DFT results

subsurface carbon occupying an interstitial position in Si-terminated C54-type TiSi2(111), axes a < b < c, 1.5 C atoms/nm², most stable site up to 2.15 Å deep | r2SCAN+rVV10 on rescaled rev-vdW-DF2 geometries (remark: the same calculation in rev-vdW-DF2 missed its lab check on pure metals; the clean surface is partly reconstructed; a host atom moved far off its site; reference state: a host atom moved far off its site) | ΔE relative to on-surface C: 0.90 eV